First-principles data

crystal, system, theory, remark, Ta-N bond length (min) [Å], largest bond length d(Ta–N) [Å], distance from surface Ta to the bonded O atom of the adsorbate [Å]
"bare cubic TaN(100), distorted", "surface Ta atom (bonded to 5 N, and to O of the adsorbate; 0.6 Å below the adsorbate-free surface's top heavy atom; one of 2 alike) beside intact adsorbed HCOOH, coverage 0.65 per nm²", r2SCAN+rVV10, "the thin slab distorts; the surface is metastable, as it has a lower form; at best metastable, as a reacted form is lower", 2.21, 2.32, 2.23